Computed values

* monoclinic barium iron oxide Ba2FeO4 [P21/c, monoclinic]: r2SCAN+U volume per atom 17.0 Å³ per atom
* orthorhombic yttrium beryllium oxide Y2BeO4 [Pnma, orthorhombic], T = 300 K: DFT-r2SCAN 50% thermal conductivity accumulation frequency 81 cm⁻¹, 90% thermal conductivity accumulation frequency 243 cm⁻¹
* rhombohedral cesium sodium aluminum fluoride Cs2NaAl3F12 [R-3m, rhombohedral]: DFT-r2SCAN ΔH_f -3.67 eV/atom
* Sr3Al2As4 [C2/c], electrons: HSE06 + spin-orbit coupling thermoelectric power at 300 K and a carrier density of 1e+18 cm⁻³ -497 μV K⁻¹, thermoelectric power at 300 K and a carrier density of 1e+19 cm⁻³ -303 μV K⁻¹, thermoelectric power at 300 K and a carrier density of 1e+20 cm⁻³ -141 μV K⁻¹, thermoelectric power at 300 K and a carrier density of 1e+21 cm⁻³ -64 μV K⁻¹
* cubic Sr3NF3 [Pm-3m, cubic], T = 300 K: DFT-r2SCAN third- to second-order force ratio F_3/F_2 in percent at classical thermal displacements 18, 4ph percentage of the scattering rate of heat-carrying modes 14, percentage contribution of tunneling to thermal conductivity 5
* HfZrO4 [Cmmm]: DFT-r2SCAN average static dielectric constant 28.0, average polar optical phonon (POP) energy 83 meV, average phonon energy 44 meV [measured: Hf0.5Zr0.5O2 (alloy, Pca21): static permittivity = 33.66 (at 100 kHz, 12 nm ALD ferroelectric film between TiN electrodes, annealed at 500 °C, from butterfly-shaped voltage sweep, capacitance-voltage)]
* tetragonal BaWO4 (barium tungsten oxide) [I41/amd, tetragonal]: DFT-r2SCAN square root of the c-axis mean-square displacement (MSD) of Ba at 298 K 0.086 Å, rms displacement of Ba perpendicular to c at 298 K 0.129 Å, square root of the c-axis mean-square displacement (MSD) of W at 298 K 0.084 Å, rms displacement of W perpendicular to c at 298 K 0.126 Å, square root of the c-axis mean-square displacement (MSD) of O at 298 K 0.124 Å, rms displacement of O perpendicular to c at 298 K 0.164 Å
* CuAlTeS [I212121]: DFT-r2SCAN (remark: signs depend on the cell's orientation) piezoelectric modulus d14 -0.9 pC/N, piezoelectric modulus d25 -0.5 pC/N, piezoelectric modulus d36 -0.8 pC/N
* tetragonal Sr2MnO3F [P4/nmm, tetragonal]: r2SCAN+U square root of the c-axis mean-square displacement (MSD) of F at 298 K 0.096 Å, rms displacement of F perpendicular to c at 298 K 0.157 Å
* Zn2P2S6 [C2/m], electrons: r2SCAN + spin-orbit coupling largest ratio of power factor to scattering time at 300 K with a thermopower of at least 100 μV/K in magnitude 2.8 ×10¹⁰ W/(m K² s)
* sodalite-type Li4Be3(PO4)3Br, T = 300 K: DFT-r2SCAN median heat-carrier MFP 130 nm, median v_g of heat-carrying phonons 3.5 km s⁻¹, median τ_ph (heat carriers) 24 ps
* monoclinic iron tantalum telluride Fe2TaTe3 [P21/m, monoclinic], T = 300 K: r2SCAN+rVV10 median speed of heat-carrying phonons along the highest-κ direction 1.3 km s⁻¹, median relaxation time of heat-carrying phonons along the highest-κ direction 15 ps
* orthorhombic barium copper scandium selenide BaCuScSe3 [Cmcm, orthorhombic]: DFT-r2SCAN c_v at 298 K 0.298 kJ/(kg K)
* monoclinic MnP2O6 (manganese(II) metaphosphate) [C2/c, monoclinic]: r2SCAN+U rms vibrational amplitude of manganese along a single axis at T = 298 K 0.094 Å, rms vibrational amplitude of phosphorus along a single axis at T = 298 K 0.089 Å, rms vibrational amplitude of oxygen along a single axis at T = 298 K 0.125 Å
* cubic ordered Mg0.25Cd0.75O [P-43m, cubic]: DFT-r2SCAN (remark: signs depend on the cell's orientation) second-order NLO tensor element d14 -31.6 pm/V
* Hg2CdS3 [Cmc21], holes: HSE06 + spin-orbit coupling thermoelectric power at 300 K and a carrier density of 1e+18 cm⁻³ 547 μV K⁻¹, thermoelectric power at 300 K and a carrier density of 1e+19 cm⁻³ 351 μV K⁻¹, thermoelectric power at 300 K and a carrier density of 1e+20 cm⁻³ 169 μV K⁻¹, thermoelectric power at 300 K and a carrier density of 1e+21 cm⁻³ 56 μV K⁻¹
* Cs2KBP2 [C2/m]: r2SCAN+rVV10 Cs-projected ⟨ω_ph⟩ 51 cm⁻¹, K-projected ⟨ω_ph⟩ 113 cm⁻¹, B-projected ⟨ω_ph⟩ 554 cm⁻¹, P-projected ⟨ω_ph⟩ 212 cm⁻¹
* Zn2InTaN4 [Pmn21], electrons: HSE06 + spin-orbit coupling thermoelectric power at 300 K and a carrier density of 1e+18 cm⁻³ -415 μV K⁻¹, thermoelectric power at 300 K and a carrier density of 1e+19 cm⁻³ -223 μV K⁻¹, thermoelectric power at 300 K and a carrier density of 1e+20 cm⁻³ -73 μV K⁻¹
* rhombohedral Sr3(BO3)2 (strontium orthoborate) [R-3c, rhombohedral]: DFT-r2SCAN Sr-projected ⟨ω_ph⟩ 146 cm⁻¹, B-projected ⟨ω_ph⟩ 879 cm⁻¹, O-projected ⟨ω_ph⟩ 454 cm⁻¹
* delta-magnesium tetrahydroborate, conduction electrons: HSE06 + spin-orbit coupling thermoelectric power at 900 K and a carrier density of 1e+18 cm⁻³ -576 μV K⁻¹, thermoelectric power at 900 K and a carrier density of 1e+19 cm⁻³ -378 μV K⁻¹, thermoelectric power at 900 K and a carrier density of 1e+20 cm⁻³ -191 μV K⁻¹
* cubic barium zirconium oxide Ba6ZrO8 [Fm-3m, cubic]: DFT-HSE06 high-frequency dielectric constant ε_∞ 3.46, index of refraction 1.86, double refraction 0.000, reflectance R (hν < E_g) 0.091, α_e 33.7 Å³ per formula unit
* berlinite (aluminum orthophosphate) [P3121, trigonal]: DFT-r2SCAN vibrational free energy at 50 K 102 meV/atom, vibrational free energy at 100 K 101 meV/atom, vibrational free energy at 200 K 94 meV/atom, vibrational free energy at 298 K 81 meV/atom, vibrational free energy at 600 K 14 meV/atom, vibrational free energy at 1000 K -126 meV/atom
* wurtz-kesterite Ag2ZnSiS4: DFT-r2SCAN (remark: signs depend on the cell's orientation) lattice contribution to the linear electro-optic coefficient r11 1.24 pm/V, lattice contribution to the linear electro-optic coefficient r21 -0.84 pm/V, lattice contribution to the linear electro-optic coefficient r62 -0.82 pm/V, lattice contribution to the linear electro-optic coefficient r53 -0.82 pm/V, lattice contribution to the linear electro-optic coefficient r31 -0.77 pm/V, lattice contribution to the linear electro-optic coefficient r23 0.10 pm/V
* monoclinic Ag2SbF8 [C2/m, monoclinic]: r2SCAN+rVV10 (remark: has imaginary modes; without LO-TO splitting) highest Γ-point phonon frequency 653 cm⁻¹